Computed values

Q: What does GGA-PBEsol give for the InAuNiSn(010) surface (C2/m, monoclinic) (thickness t = 6.2 Å)?
A: The surface formation energy is 1.05 J m⁻².